crystal & case & method & remark & result \\
\hline
Si & bismuth–vacancy pair (BiSi–VSi), charge 0, spin 1/2, about Cs symmetry, nucleus: Si with 3 Si at 2.34 to 2.36 Å, with the most spin, mean of 2 alike & r²SCAN on HSE06 geometries & the ground state is unsure; may be spin-contaminated; the isotropic part lacks core polarization & isotropic ²⁹Si hyperfine coupling a -296 MHz; axial ²⁹Si hyperfine coupling b (A∥ = a + 2b) -47.8 MHz \\
4H-SiC(0001), with one H on each top Si atom & etch step (*C)3Si• + HCl(g) → (*C)3SiCl + H(g) (the dangling bond taking Cl from HCl), 0.98 nm² cell & HSE06-D3(BJ)//r²SCAN+rVV10 & on the hexagonally stacked one of this polytype's two terraces & lowest unoccupied level of the slab (after the step, with any gaseous product gone, relative to vacuum) -3.25 eV \\
aqueous Si(OH)3-SiF3 & before any attack on the bond shown by the dash & ωB97M-V/SMD//B3LYP-D4 & - & Si-Si Wiberg bond order (bond to the leaving group) 0.81; intrinsic atomic orbital charge on the central Si 1.54 e; intrinsic atomic orbital charge on the leaving Si 1.60 e; HOMO energy -11.007 eV; LUMO energy (may be a diffuse state) 0.698 eV \\
In-doped wurtzite GaN with In on 8.33% of cation sites & (0001) epitaxial film, biaxial strain of +2%, alloy modelled by one Ga$_{44}$In$_4$N$_{48}$ SQS, spatially uniform P reversal passing through hexagonal BN-like layers & r2SCAN & the same calculation in r2SCAN+rVV10 missed its lab check; real films switch at far lower fields & intrinsic coercive field from the path's steepest slope (forward) 37.9 MV/cm; intrinsic coercive field from the path's steepest slope (backward) 37.9 MV/cm \\
HBr adsorbed on fluorinated anatase TiO2(001), with 4.7 terminal F per nm² & coverage 0.78 per nm², intact & ωB97M-V//r²SCAN+rVV10 & not checked against measurements; the real surface's reconstruction is left out & adsorption energy (negative if bound) -0.31 eV \\
Mn diffusion along the coincidence interface of Rh(111) with β-Si$_3$N$_4$(0001) & 25:3 heterointerface supercell, azimuthal angle 30°, misfit strain of 2% and 2% accommodated in Si$_3$N$_4$ & r2SCAN & this method missed its lab check; an idealized interface & energy of the substitutional Mn above the most stable state of Mn there 0.00 eV; energy of the pair of substitutional Mn and a vacancy on Rh sites above the most stable state of Mn there 0.72 eV; energy of the Mn interstitial or interstitialcy above the most stable state of Mn there 0.46 eV \\
homogeneous gas-phase protolytic reaction between BHBr$_2$ and H$_2$ producing BH$_2$Br and HBr & - & ωB97X-D3(BJ) & - & activation entropy at 298 K and 1 bar (from separated reactants, singlet path) -109.7 J/(mol K); zero-point contribution to the activation enthalpy (from separated reactants, singlet path) 13.0 kJ/mol \\
alpha-Al$_2$O$_3$ & carbon–vacancy complex (CAl–VAl), charge +3, C3 symmetry, local vibrational mode: the 2nd highest of 2, mostly of atoms other than the defect's C & RPBE at r²SCAN's lattice & its lab check passed, but had no case like this; the ground state's spin is unsure & harmonic wavenumber 1080 cm-1 \\
clean monoclinic ZrO$_2$($\bar{1}$11) surface & surface O atom (bonded to 3 Zr, and to Si of the adsorbate; 0.1 Å below the adsorbate-free surface's top heavy atom) beside intact adsorbed SiH2I2, surface coverage 0.75 nm⁻² & r²SCAN ΔSCF on r²SCAN+rVV10 geometries & its lab check passed, but had no case like this; partly dissociated, with a bond stretched by over 18%; at best metastable, as a reacted form is lower & core-level O 1s binding energy (from the vacuum level of the adsorbate-free surface, calibrated to one measured line) 536.53 eV; core-level O 1s binding-energy shift (relative to the substrate's own line) 1.38 eV; initial-state part of the O 1s shift (relative to the substrate's own line) 0.90 eV; final-state (screening) part of the O 1s shift (relative to the substrate's own line) 0.48 eV \\
amorphous In-Ga-Zn oxide (In:Ga:Zn = 3:1:1) & In atom (bonded to 5 O at 2.11 to 2.22 Å), defect-free, quenched sample 8 & HSE06 on r²SCAN geometries & such values missed their lab check, which had only other elements; a learned potential made the glass; the sign means little, as η is near 1 & quadrupole coupling C_Q of ¹¹⁵In -238 MHz \\
amorphous mixed oxide of indium, gallium and zinc in the atomic proportions 5:1:6 & O atom (bonded to 2 In and 1 Zn; to 2 In and 2 Zn without the defect; 1.68 Å from the defect) at interstitial H (charge +1; as a hydroxyl; nearest metals Zn at 2.4 Å, In at 2.5 Å, In at 2.6 Å, In at 2.7 Å and In at 3.0 Å) & r2SCAN & not checked against measurements; a learned potential made the glass; the structure isn't a minimum in HSE06; without the cell's charged background, about 0.2 eV higher per unit of positive charge; with the core hole its sign may differ & initial-state O 1s binding-energy shift (relative to its element's mean in the defect-free film) -0.13 eV; initial-state O 1s binding-energy shift (relative to the same atom without the defect) 0.22 eV \\
amorphous mixed oxide of indium, gallium and zinc in the atomic proportions 2:3:1 & Ga atom (bonded to 4 O; 2.86 Å from the defect) at interstitial H (charge -1; as a hydroxyl; nearest metals Ga at 2.3 Å, Zn at 2.5 Å, Zn at 2.8 Å, Ga at 2.9 Å and In at 2.9 Å) & LAK on r²SCAN geometries & such values missed their lab check; a learned potential made the glass; it may ionize in a larger cell; metals trap two of the electrons, and in HSE06 such forms are almost never as stable as charge +1 & quadrupole coupling C_Q of ⁷¹Ga -13.7 MHz \\
Pd at the Σ9 (111)/(-1-15)[1-10] asymmetric tilt grain boundary in fcc Cu & one solute atom per 1.00 nm² & r2SCAN & this method missed its lab check & segregation energy from a substitutional site in bulk Cu (negative if bound) (most stable site) -0.26 eV \\
interstitial H near the HfO$_2$/GaAs(001) interface, the GaAs being Ga-terminated & 2.5 Å into the GaAs from interface 2, the lower cation-terminated (001) face of GaAs against HfO2, bonded to 1 As at charge +1, bonded to 1 Ga at charge -1 & r2SCAN & one site in one model; a metastable level in HSE06; its depth differs with its charge; the same calculation in HSE06 missed its lab check & transition level above valence band of GaAs (0/-1) 0.56 eV \\
AsGaIn≡As• centre near the interface of Al$_2$O$_3$ on As-terminated In$_{0.5}$Ga$_{0.5}$As(001) & 1.4 Å into the In0.5Ga0.5As from interface 2, the lower As-terminated (001) face of In0.5Ga0.5As against Al2O3, total charge 0, reaction: As-H + H2O → As-OH + H2 & r²SCAN+rVV10 & one path at one site in one model; an end point may not be fully relaxed; may include a change elsewhere in the stack; the path dips below its start; not checked against measurements & energy of the initial state relative to the neutral passivated site alone and H2O in the gas -0.95 eV \\
hydroxylated (101) face of α-cristobalite SiO$_2$ with 4.9 OH nm⁻² present as single silanols & band of the bend of OH bonded to Si (the lower in wavenumber of 2 such; one mode per cell) at the reacting site after the step Zn-O-H* + Hf(NMe2)4 → Zn-O-Hf(NMe2)3* + HNMe2 (earlier: ZnMe2 binds at O-H and loses Me as CH4, then H2O replaces the grafted group's Me with OH, releasing CH4), lateral cell size 1.6 nm² & r²SCAN+rVV10 & not checked against measurements; the product may have lower forms & infrared intensity (per cell, field normal to the surface) 8.9 km/mol \\
hydroxylated wurtzite ZnO(0001) with a bridging OH density of 5.6 × 10¹⁴ cm⁻² & C atom (in C2H5; bonded to 3 H and C) of reacted AlEt3 (split into C4H10Al (on O) and C2H5 (on Zn)), surface coverage 0.92 nm⁻² & r²SCAN+rVV10 & the slab has an unscreened polarization field; other products may be lower & bond length C-H 1.10 Å; bond length C-C 1.53 Å; height above the adsorbate-free surface's top heavy atom 1.4 Å \\
[Fe(C$_6$H$_4$O$_2$)$_2$(H$_2$O)]2- in aqueous media & square pyramidal, quintet, ligand bound by 4 phenolic O; ligand, in any protonation state: catecholate & B3LYP-D4/C-PCM with 12 explicit outer waters & - & mean bond length from Fe to the ligand's phenolic O 2.095 Å; mean bond length from Fe to water 2.151 Å; number of hydrogen bonds donated to the outer waters 2; number of hydrogen bonds accepted from the outer waters 8 \\
a-InGaZnO$_4$ & O atom (bonded to 2 In, 1 Ga and 1 Zn; 3.32 Å from the defect) at an O vacancy with one H 2.6 Å away (charge -1; as H on metal; the missing O was bonded to 1 In, 1 Ga and 1 Zn; the metals nearest to the vacant site are In at 1.5 Å, Ga at 1.6 Å, Ga at 2.6 Å, Ga at 3.5 Å and Ga at 3.6 Å) & r2SCAN & such values missed their lab check; a learned potential made the glass; the structure isn't a minimum in HSE06; metals trap two of the electrons, and in HSE06 such forms are almost never as stable as charge +1 & quadrupole coupling C_Q of ¹⁷O 1.24 MHz; field-gradient asymmetry η 0.55 \\
clean (111) surface of bixbyite Y$_2$O$_3$ & reaction Y(dmae)2* + Hdmae(g) → Y(dmae)3* + H* (on O) (dmae = 2-dimethylaminoethoxide) at a top Y atom (originally bonded to 5 O), lateral cell area of 1.94 nm² & ωB97M-V//r²SCAN+rVV10 & not checked against measurements; a state may be metastable & reaction energy of the ligand's uptake -2.14 eV \\
rutile SnO$_2$ & manganese incorporated on the tin sublattice (MnSn), charge -1, spin 2, about C2h symmetry, nucleus: Sn with 6 O at 2.01 to 2.09 Å, 3.16 Å from the atom with the most spin, mean of 2 alike & HSE06 & the isotropic part lacks core polarization & isotropic ¹¹⁹Sn hyperfine coupling a -47.6 MHz; axial ¹¹⁹Sn hyperfine coupling b (A∥ = a + 2b) -1.51 MHz \\
sublimation 1/4 Ag4(C10H17N2)4(s) → AgC10H17N2(g) (C10H17N2 has SMILES CC1(C)CC2CC(C)(C)[N-]C2=N1) & molecular crystal, space group Fddd, 2 formula units per primitive cell, an ordered model of a disordered crystal & rev-vdW-DF2 & this method missed its lab check on differences between like compounds & change in zero-point energy on sublimation -7.4 kJ/mol \\
KNbO$_3$(001) thin-film capacitor (polar tetragonal P4mm phase) with Ru-terminated RuAl(001) electrodes at zero bias (short circuit) & 16 cation planes thick, ending in NbO2 below and KO above, CsCl-type RuAl strained to fit the film, abrupt single-domain model, polarized toward the top interface, at the interface that the polarization points toward & r²SCAN+rVV10 & not checked against measurements; the electrode is strained by up to 5.8% & areal density of contacts from the film's O to the electrode's Ru 6.3 per nm²; shortest length of contacts from the film's O to the electrode's Ru 2.09 Å; mean length of contacts from the film's O to the electrode's Ru 2.09 Å; areal density of contacts from the film's K to the electrode's Ru 31.7 per nm²; shortest length of contacts from the film's K to the electrode's Ru 2.66 Å; mean length of contacts from the film's K to the electrode's Ru 3.44 Å \\
gas-phase dissociative electron attachment e⁻ + Ni(OH)(dmap) → Ni(dmap)⁻ + OH & dmap: 1-dimethylamino-2-propoxo & B2GP-PLYP-D3(BJ)//ωB97X-D3(BJ) & not checked against measurements; a ground state's spin is unsure; an electronic state is unsure & thermochemical threshold energy at 0 K 4.28 eV \\